aqueous cleavage of the Si-O bond of Si(OH)2(O⁻)-OSiH3 (a cluster model of SiO2 in an alkali) by acid hydrolysis with H3O⁺, plus 3 explicit H2O, etchant conc. 1 M, proceeding associatively | ωB97M-V/SMD//B3LYP-D4 (remark: this method missed its lab check) | electronic energy of the reactant complex relative to the separated reactants: -134.7 kJ/mol | electronic energy of the first transition state relative to the separated reactants (Si-O forms): -95.4 kJ/mol | electronic energy of the first intermediate relative to the separated reactants (adduct): -98.3 kJ/mol | electronic energy of the second transition state relative to the separated reactants (2 H transfers): -68.3 kJ/mol | electronic energy of the second intermediate relative to the separated reactants (adduct): -75.0 kJ/mol | electronic energy of the third transition state relative to the separated reactants (Si-O breaks and H transfer): -67.5 kJ/mol
the aqueous cleavage of the Sn-N bond of Sn(OH)3-NHSn(OH)3 (a cluster model of the oxidised surface of a nitride of Sn) by acid hydrolysis with H3O⁺, 3 further explicit waters, etchant at 1 mol/L, hydrolysis | ωB97M-V/SMD//B3LYP-D4 (remark: this method missed its lab check; includes the metal's uptake of water; the metal may hold too few waters; forms with a further bridge, which can be much lower, were left out) | electronic energy of the reactant complex relative to the separated reactants: -199.0 kJ/mol | electronic energy of the product complex relative to the separated reactants: -197.4 kJ/mol
aqueous cleavage of the Si-O bond of Si(OSiH3)2(SiH3)-OSiH3 (a cluster model of silicon's native oxide) by HF, plus 3 explicit H2O, etchant conc. 1 M, proceeding associatively | ωB97M-V/SMD//B3LYP-D4 (remark: this method missed its lab check) | electronic energy of the reactant complex relative to the separated reactants: -20.4 kJ/mol | electronic energy of the first transition state relative to the separated reactants (Si-F forms and 2 H transfers): -6.8 kJ/mol | electronic energy of the intermediate relative to the separated reactants (adduct): -15.9 kJ/mol | electronic energy of the second transition state relative to the separated reactants (Si-O breaks and H transfer): -12.7 kJ/mol | electronic energy of the product complex relative to the separated reactants: -36.6 kJ/mol
the aqueous oxidation of the Si-P bond of SiH2(OH)-PH2 (a cluster model of phosphorus-doped silicon) by H2O2, 3 further explicit waters, etchant at 1 mol/L, multistep oxidation | ωB97M-V/SMD//B3LYP-D4 (remark: this method missed its lab check) | electronic energy of the reactant complex relative to the separated reactants: -27.2 kJ/mol | electronic energy of the first transition state relative to the separated reactants (Si-O forms and H transfer): 23.9 kJ/mol | electronic energy of the first intermediate relative to the separated reactants (adduct): 19.7 kJ/mol | electronic energy of the second transition state relative to the separated reactants (H transfer): 41.9 kJ/mol | electronic energy of the second intermediate relative to the separated reactants (adduct): -9.4 kJ/mol | electronic energy of the third transition state relative to the separated reactants (P-O forms, Si-P breaks, O-O breaks and 2 H transfers): 50.6 kJ/mol
Si–O bond cleavage in Si(OSiH<sub>3</sub>)F<sub>2</sub>-OSiH<sub>3</sub> (a cluster model of SiO<sub>2</sub>) by OH⁻ in aqueous solution, plus 3 explicit H2O, etchant conc. 1 M, proceeding associatively | ωB97M-V/SMD//B3LYP-D4 (remark: this method missed its lab check) | electronic energy of the reactant complex relative to the separated reactants: -35.6 kJ/mol | electronic energy of the first transition state relative to the separated reactants (Si-O forms and H transfer): -30.3 kJ/mol | electronic energy of the intermediate relative to the separated reactants (adduct): -140.8 kJ/mol | electronic energy of the second transition state relative to the separated reactants (Si-O breaks): -74.4 kJ/mol | electronic energy of the product complex relative to the separated reactants: -130.2 kJ/mol
combined attack of HF(aq) and H<sub>3</sub>O⁺(aq) that cleaves the Si–N bond in silicon nitride modeled as the cluster Si(NH<sub>2</sub>)F<sub>2</sub>-NHSiH<sub>3</sub>, reactants plus 3 explicit H2O, preformed etchant complex conc. 1 M, associative mechanism | ωB97M-V/SMD//B3LYP-D4 (remark: this method missed its lab check) | electronic energy of the reactant complex relative to the separated reactants: -49.5 kJ/mol | electronic energy of the first transition state relative to the separated reactants (Si-O forms and H transfer): -49.3 kJ/mol | electronic energy of the first intermediate relative to the separated reactants (adduct): -94.0 kJ/mol | electronic energy of the second transition state relative to the separated reactants (3 H transfers): -91.2 kJ/mol | electronic energy of the second intermediate relative to the separated reactants (adduct): -100.5 kJ/mol | electronic energy of the third transition state relative to the separated reactants (H transfer): -89.7 kJ/mol
the aqueous cleavage of the Si-Cl bond of SiH3-Cl by water (helped by HF), 3 further explicit waters, etchant at 1 mol/L, associative path | ωB97M-V/SMD//B3LYP-D4 (remark: this method missed its lab check) | electronic energy of the reactant complex relative to the separated reactants: -20.5 kJ/mol | electronic energy of the intermediate relative to the separated reactants (adduct): -29.9 kJ/mol | electronic energy of the second transition state relative to the separated reactants (Si-Cl breaks and 4 H transfers): -12.0 kJ/mol | electronic energy of the product complex relative to the separated reactants: -46.8 kJ/mol
the aqueous cleavage of the Si-N bond of Si(NH2)(OH)2-N(SiH3)2 (a cluster model of silicon nitride) by HF, 3 further explicit waters, etchant at 1 mol/L, associative path | ωB97M-V/SMD//B3LYP-D4 (remark: this method missed its lab check) | electronic energy of the reactant complex relative to the separated reactants: -63.2 kJ/mol | electronic energy of the first transition state relative to the separated reactants (Si-F forms): -49.2 kJ/mol | electronic energy of the first intermediate relative to the separated reactants (adduct): -102.0 kJ/mol | electronic energy of the second transition state relative to the separated reactants (H transfer): -32.2 kJ/mol | electronic energy of the second intermediate relative to the separated reactants (adduct): -32.3 kJ/mol | electronic energy of the third transition state relative to the separated reactants (2 H transfers): -22.7 kJ/mol
aqueous cleavage of the Si-O bond of Si(CH3)3-OSi(OH)3 (a cluster model of a silylated oxide or low-k film) by HF with acetic acid, reactants plus 3 explicit H2O, preformed etchant complex conc. 1 M, associative mechanism | ωB97M-V/SMD//B3LYP-D4 (remark: this method missed its lab check) | electronic energy of the reactant complex relative to the separated reactants: -47.4 kJ/mol | electronic energy of the first transition state relative to the separated reactants (Si-F forms and 2 H transfers): 27.7 kJ/mol | electronic energy of the intermediate relative to the separated reactants (adduct): 22.6 kJ/mol | electronic energy of the second transition state relative to the separated reactants (Si-O breaks and 3 H transfers): 29.3 kJ/mol | electronic energy of the product complex relative to the separated reactants: -54.9 kJ/mol
Si-Si cleavage reaction between F⁻(aq) and the SiH<sub>2</sub>(OH)-SiH<sub>2</sub>OH cluster model of silicon, plus 3 explicit H2O, etchant conc. 1 M, proceeding associatively | ωB97M-V/SMD//B3LYP-D4 (remark: this method missed its lab check) | electronic energy of the reactant complex relative to the separated reactants: -60.9 kJ/mol | electronic energy of the first transition state relative to the separated reactants (Si-F forms): -43.4 kJ/mol | electronic energy of the first intermediate relative to the separated reactants (adduct): -53.0 kJ/mol | electronic energy of the second transition state relative to the separated reactants (Si-Si breaks): -9.2 kJ/mol | electronic energy of the second intermediate relative to the separated reactants (with the bond broken and a new group on the center): -16.3 kJ/mol | electronic energy of the third transition state relative to the separated reactants (H transfer): -9.7 kJ/mol
H<sub>3</sub>O⁺-mediated Si–N hydrolysis in the SiN_x cluster model Si(NHSiH<sub>3</sub>)<sub>3</sub>-NH<sub>2</sub> in aqueous acid, plus 3 explicit H2O, etchant conc. 1 M, proceeding associatively | ωB97M-V/SMD//B3LYP-D4 (remark: this method missed its lab check) | electronic energy of the reactant complex relative to the separated reactants: -80.1 kJ/mol | electronic energy of the first transition state relative to the separated reactants (Si-O forms): -67.9 kJ/mol | electronic energy of the intermediate relative to the separated reactants (adduct): -82.0 kJ/mol | electronic energy of the second transition state relative to the separated reactants (Si-N breaks and H transfer): -49.3 kJ/mol | electronic energy of the product complex relative to the separated reactants: -144.2 kJ/mol
Si-O bond-breaking reaction between the SiON model cluster Si(NH<sub>2</sub>)<sub>3</sub>-OSiH<sub>3</sub> and water in aqueous solution, 3 additional explicit water molecules, pure water, associative mechanism | ωB97M-V/SMD//B3LYP-D4 (remark: this method missed its lab check) | electronic energy of the reactant complex relative to the separated reactants: -36.1 kJ/mol | electronic energy of the first transition state relative to the separated reactants (Si-O forms and H transfer): 30.2 kJ/mol | electronic energy of the first intermediate relative to the separated reactants (adduct): 27.9 kJ/mol | electronic energy of the second transition state relative to the separated reactants (2 H transfers): 29.6 kJ/mol | electronic energy of the second intermediate relative to the separated reactants (adduct): -76.9 kJ/mol | electronic energy of the third transition state relative to the separated reactants (H transfer): -38.4 kJ/mol
the aqueous cleavage of the Si-O bond of Si(OH)3-OSi(OH)3 (a cluster model of SiO2) by HF2⁻ with NH4⁺, 3 further explicit waters, etchant at 1 mol/L, its parts already together, associative path | ωB97M-V/SMD//B3LYP-D4 (remark: this method missed its lab check) | electronic energy of the reactant complex relative to the separated reactants: -71.7 kJ/mol | electronic energy of the first transition state relative to the separated reactants (Si-F forms): -38.4 kJ/mol | electronic energy of the first intermediate relative to the separated reactants (adduct): -70.6 kJ/mol | electronic energy of the second transition state relative to the separated reactants (2 H transfers): -44.0 kJ/mol | electronic energy of the second intermediate relative to the separated reactants (adduct): -47.6 kJ/mol | electronic energy of the third transition state relative to the separated reactants (Si-O breaks): -49.7 kJ/mol
cleavage of the Ge–Ge bond in the Ge cluster model GeF<sub>3</sub>-GeH<sub>3</sub> by aqueous OH⁻, plus 3 explicit H2O, etchant conc. 1 M, proceeding associatively | ωB97M-V/SMD//B3LYP-D4 (remark: this method missed its lab check) | electronic energy of the reactant complex relative to the separated reactants: -26.1 kJ/mol | electronic energy of the intermediate relative to the separated reactants (adduct): -137.1 kJ/mol | electronic energy of the second transition state relative to the separated reactants (Ge-O forms, Ge-Ge breaks and H transfer): 6.3 kJ/mol | electronic energy of the product complex relative to the separated reactants: -137.4 kJ/mol
the aqueous cleavage of the Si-Si bond of SiH(OSiH3)2-SiH3 (a cluster model of silicon's native oxide) by water, 3 further explicit waters, in pure water, associative path | ωB97M-V/SMD//B3LYP-D4 (remark: this method missed its lab check) | electronic energy of the reactant complex relative to the separated reactants: -22.8 kJ/mol | electronic energy of the first transition state relative to the separated reactants (Si-O forms and 2 H transfers): 32.4 kJ/mol | electronic energy of the first intermediate relative to the separated reactants (adduct): 19.6 kJ/mol | electronic energy of the second transition state relative to the separated reactants (Si-Si breaks): 45.8 kJ/mol | electronic energy of the second intermediate relative to the separated reactants (with the bond broken and a new group on the center): 20.9 kJ/mol | electronic energy of the third transition state relative to the separated reactants (2 H transfers): 25.7 kJ/mol
the aqueous cleavage of the Si-O bond of SiF3-OSO2OH (a cluster model of SiO2 in sulfuric acid) by OH⁻, 3 further explicit waters, etchant at 1 mol/L, associative path | ωB97M-V/SMD//B3LYP-D4 (remark: this method missed its lab check) | electronic energy of the reactant complex relative to the separated reactants: -214.2 kJ/mol | electronic energy of the first intermediate relative to the separated reactants (adduct): -243.4 kJ/mol | electronic energy of the second transition state relative to the separated reactants (H transfer): -232.9 kJ/mol | electronic energy of the second intermediate relative to the separated reactants (adduct): -265.3 kJ/mol | electronic energy of the third transition state relative to the separated reactants (Si-O breaks): -241.7 kJ/mol | electronic energy of the product complex relative to the separated reactants: -269.0 kJ/mol
aqueous-phase scission of the silicon–oxygen bond in SiF<sub>3</sub>-OSi(OH)F<sub>2</sub> (a molecular model for SiO<sub>2</sub>) by HF, plus 3 explicit H2O, etchant conc. 1 M, proceeding associatively | ωB97M-V/SMD//B3LYP-D4 (remark: this method missed its lab check) | electronic energy of the reactant complex relative to the separated reactants: -41.4 kJ/mol | electronic energy of the first transition state relative to the separated reactants (Si-F forms and H transfer): -38.6 kJ/mol | electronic energy of the first intermediate relative to the separated reactants (adduct): -82.4 kJ/mol | electronic energy of the second transition state relative to the separated reactants (Si-O forms): -61.8 kJ/mol | electronic energy of the second intermediate relative to the separated reactants (adduct): -75.0 kJ/mol | electronic energy of the third transition state relative to the separated reactants (H transfer): -73.1 kJ/mol
the aqueous cleavage of the Si-N bond of Si(NH2)2F-NHSiH3 (a cluster model of silicon nitride) by NH3, 3 further explicit waters, etchant at 1 mol/L, associative path | ωB97M-V/SMD//B3LYP-D4 (remark: this method missed its lab check) | electronic energy of the reactant complex relative to the separated reactants: -38.6 kJ/mol | electronic energy of the first intermediate relative to the separated reactants (adduct): -53.8 kJ/mol | electronic energy of the second transition state relative to the separated reactants (H transfer): -33.9 kJ/mol | electronic energy of the second intermediate relative to the separated reactants (adduct): -94.2 kJ/mol | electronic energy of the third transition state relative to the separated reactants (Si-N forms): -32.5 kJ/mol | electronic energy of the third intermediate relative to the separated reactants (adduct): -57.8 kJ/mol
hydrolysis of the Ga–O bond in the Ga<sub>2</sub>O<sub>3</sub> cluster model GaF<sub>2</sub>(H<sub>2</sub>O)-OGa(OH)<sub>2</sub>(H<sub>2</sub>O) by H2O in aqueous solution, hydrolysis in pure H₂O, 3 explicit waters in addition to the reactants | ωB97M-V/SMD//B3LYP-D4 (remark: this method missed its lab check; includes the metal's uptake of water; the metal may hold too few waters; forms with a further bridge, which can be much lower, were left out) | electronic energy of the reactant complex relative to the separated reactants: -103.3 kJ/mol | electronic energy of the transition state relative to the separated reactants (Ga-O breaks): -55.3 kJ/mol | electronic energy of the product complex relative to the separated reactants: -73.8 kJ/mol
the aqueous cleavage of the Zr-N bond of Zr(OH)3-NH2 (a cluster model of the oxidised surface of a nitride of Zr) by OH⁻, 3 further explicit waters, etchant at 1 mol/L, hydrolysis | ωB97M-V/SMD//B3LYP-D4 (remark: this method missed its lab check; includes the metal's uptake of water; the metal may hold too few waters) | electronic energy of the reactant complex relative to the separated reactants: -189.4 kJ/mol | electronic energy of the transition state relative to the separated reactants (Zr-N breaks): -155.6 kJ/mol | electronic energy of the product complex relative to the separated reactants: -177.4 kJ/mol
Si–O scission (cluster: Si(CH<sub>3</sub>)(OH)<sub>2</sub>-OSiH<sub>3</sub>, model for: low-k SiCOH, etchant: aq. HF with H<sub>3</sub>O⁺), reactants plus 3 explicit H2O, preformed etchant complex conc. 1 M, associative mechanism | ωB97M-V/SMD//B3LYP-D4 (remark: this method missed its lab check) | electronic energy of the reactant complex relative to the separated reactants: -41.1 kJ/mol | electronic energy of the first transition state relative to the separated reactants (Si-F forms and 3 H transfers): 0.4 kJ/mol | electronic energy of the first intermediate relative to the separated reactants (adduct): -52.8 kJ/mol | electronic energy of the second transition state relative to the separated reactants (H transfer): -13.1 kJ/mol | electronic energy of the second intermediate relative to the separated reactants (adduct): -22.8 kJ/mol | electronic energy of the third transition state relative to the separated reactants (Si-O breaks and H transfer): -22.0 kJ/mol
wet-etch step in which aqueous F⁻ breaks the Si(OH)F-Si bond on a Si(100)-like edge of the H-capped Si10 cage, plus 3 explicit H2O, etchant conc. 1 M, proceeding associatively | ωB97M-V/SMD//B3LYP-D4 (remark: this method missed its lab check) | electronic energy of the reactant complex relative to the separated reactants: -53.6 kJ/mol | electronic energy of the first transition state relative to the separated reactants (Si-F forms): -57.5 kJ/mol | electronic energy of the first intermediate relative to the separated reactants (adduct): -75.4 kJ/mol | electronic energy of the second intermediate relative to the separated reactants (with the bond broken and a new group on the center): -61.5 kJ/mol | electronic energy of the third transition state relative to the separated reactants (H transfer): -37.8 kJ/mol | electronic energy of the product complex relative to the separated reactants: -174.8 kJ/mol
the aqueous cleavage of the B-O bond of B(OH)2-OSi(OH)3 (a cluster model of borosilicate glass) by HO2⁻ (keeping its O-O bond), 3 further explicit waters, etchant at 1 mol/L, associative path | ωB97M-V/SMD//B3LYP-D4 (remark: this method missed its lab check) | electronic energy of the reactant complex relative to the separated reactants: -81.3 kJ/mol | electronic energy of the first transition state relative to the separated reactants (B-O forms): -62.4 kJ/mol | electronic energy of the intermediate relative to the separated reactants (adduct): -114.6 kJ/mol | electronic energy of the second transition state relative to the separated reactants (B-O breaks): -56.8 kJ/mol | electronic energy of the product complex relative to the separated reactants: -71.4 kJ/mol
Si-C bond breaking by OH⁻ in the water-solvated Si(CH<sub>3</sub>)<sub>2</sub>(OH)-CH<sub>3</sub> cluster model of a low-permittivity organosilicate, 3 more waters included explicitly, 1 mol dm⁻³ etchant, proceeds directly with no adduct | ωB97M-V/SMD//B3LYP-D4 (remark: this method missed its lab check) | electronic energy of the reactant complex relative to the separated reactants: -51.7 kJ/mol | electronic energy of the transition state relative to the separated reactants (Si-O forms, Si-C breaks and H transfer): 93.6 kJ/mol | electronic energy of the product complex relative to the separated reactants: -146.4 kJ/mol
oxidative attack by aqueous H<sub>2</sub>O<sub>2</sub> on the Ge–H bond of the Ge model cluster GeH(GeH<sub>3</sub>)<sub>2</sub>-H, 6 additional explicit water molecules, 1 M etchant, single-step oxidation | ωB97M-V/SMD//B3LYP-D4 (remark: this method missed its lab check) | electronic energy of the reactant complex relative to the separated reactants: -28.1 kJ/mol | electronic energy of the product complex relative to the separated reactants: -397.2 kJ/mol
aqueous cleavage of the Si-F bond of Si(OSiH3)2(OH)-F (a cluster model of fluorinated SiO2) by water, 3 additional explicit water molecules, pure water, associative mechanism | ωB97M-V/SMD//B3LYP-D4 (remark: this method missed its lab check) | electronic energy of the reactant complex relative to the separated reactants: -37.5 kJ/mol | electronic energy of the first transition state relative to the separated reactants (Si-O forms): -13.9 kJ/mol | electronic energy of the first intermediate relative to the separated reactants (adduct): -25.9 kJ/mol | electronic energy of the second transition state relative to the separated reactants (3 H transfers): 5.9 kJ/mol | electronic energy of the second intermediate relative to the separated reactants (adduct): -16.6 kJ/mol | electronic energy of the third transition state relative to the separated reactants (Si-F breaks and 2 H transfers): 7.2 kJ/mol
aqueous cleavage of the Si-P bond of SiH2(OH)-PH2 (a cluster model of phosphorus-doped silicon) by water, 3 additional explicit water molecules, pure water, associative mechanism | ωB97M-V/SMD//B3LYP-D4 (remark: this method missed its lab check) | electronic energy of the reactant complex relative to the separated reactants: -24.8 kJ/mol | electronic energy of the first transition state relative to the separated reactants (Si-O forms and 3 H transfers): 47.8 kJ/mol | electronic energy of the intermediate relative to the separated reactants (adduct): 31.4 kJ/mol | electronic energy of the second transition state relative to the separated reactants (Si-P breaks and 3 H transfers): 66.1 kJ/mol | electronic energy of the product complex relative to the separated reactants: -97.3 kJ/mol
Si–Ge bond cleavage in Si(GeH<sub>3</sub>)(OH)<sub>2</sub>-GeH<sub>3</sub> (SiGe cluster model) by HF<sub>2</sub>⁻ and NH<sub>4</sub>⁺ in aqueous solution, reactants plus 3 explicit H2O, preformed etchant complex conc. 1 M, associative mechanism | ωB97M-V/SMD//B3LYP-D4 (remark: this method missed its lab check) | electronic energy of the reactant complex relative to the separated reactants: -47.9 kJ/mol | electronic energy of the first transition state relative to the separated reactants (Si-F forms): -25.2 kJ/mol | electronic energy of the first intermediate relative to the separated reactants (adduct): -31.1 kJ/mol | electronic energy of the second transition state relative to the separated reactants (Si-Ge breaks): -20.9 kJ/mol | electronic energy of the second intermediate relative to the separated reactants (with the bond broken and a new group on the center): -35.3 kJ/mol | electronic energy of the third transition state relative to the separated reactants (3 H transfers): -13.7 kJ/mol
aqueous SiH<sub>2</sub>(SiH<sub>3</sub>)-H + OH⁻ reaction (Si-H cleavage, Si cluster model), plus 3 explicit H2O, etchant conc. 1 M, proceeding associatively | ωB97M-V/SMD//B3LYP-D4 (remark: this method missed its lab check) | electronic energy of the reactant complex relative to the separated reactants: -16.4 kJ/mol | electronic energy of the first transition state relative to the separated reactants (Si-O forms): -16.1 kJ/mol | electronic energy of the first intermediate relative to the separated reactants (adduct): -28.8 kJ/mol | electronic energy of the second transition state relative to the separated reactants (Si-H breaks): 7.6 kJ/mol | electronic energy of the second intermediate relative to the separated reactants (with the bond broken and a new group on the center): 1.7 kJ/mol | electronic energy of the third transition state relative to the separated reactants (H transfer): 4.7 kJ/mol
Si-O bond breaking by H2O, with assistance from H<sub>3</sub>PO<sub>4</sub>, in the water-solvated Si(OSiH<sub>3</sub>)<sub>2</sub>(OH)-OSiH<sub>3</sub> cluster model of SiO<sub>2</sub>, plus 3 explicit H2O, etchant conc. 1 M, proceeding associatively | ωB97M-V/SMD//B3LYP-D4 (remark: this method missed its lab check) | electronic energy of the reactant complex relative to the separated reactants: -35.8 kJ/mol | electronic energy of the first transition state relative to the separated reactants (Si-O forms): -13.3 kJ/mol | electronic energy of the intermediate relative to the separated reactants (adduct): -15.6 kJ/mol | electronic energy of the second transition state relative to the separated reactants (Si-O breaks and 2 H transfers): 8.1 kJ/mol | electronic energy of the product complex relative to the separated reactants: -38.1 kJ/mol
the aqueous cleavage of the Zn-O bond of Zn(OH)(H2O)2-OZn(OH)(H2O)2 (a cluster model of an oxide of In, Ga, Zn or Sn, such as IGZO or ITO) by OH⁻, 3 further explicit waters, etchant at 1 mol/L, hydrolysis | ωB97M-V/SMD//B3LYP-D4 (remark: this method missed its lab check; includes the metal's uptake of water; the metal may hold too few waters; forms with a further bridge, which can be much lower, were left out) | electronic energy of the reactant complex relative to the separated reactants: -121.4 kJ/mol | electronic energy of the transition state relative to the separated reactants (Zn-O forms and Zn-O breaks): -77.6 kJ/mol | electronic energy of the product complex relative to the separated reactants: -101.0 kJ/mol
Si-N bond breaking by H2O, with assistance from H<sub>3</sub>PO<sub>4</sub>, in the water-solvated Si(CH<sub>3</sub>)<sub>3</sub>-NHSiH<sub>3</sub> cluster model of SiCN, 3 more waters included explicitly, 1 mol dm⁻³ etchant, proceeds directly with no adduct | ωB97M-V/SMD//B3LYP-D4 (remark: this method missed its lab check) | electronic energy of the reactant complex relative to the separated reactants: -53.1 kJ/mol | electronic energy of the transition state relative to the separated reactants (Si-O forms, Si-N breaks and H transfer): -11.1 kJ/mol | electronic energy of the product complex relative to the separated reactants: -89.1 kJ/mol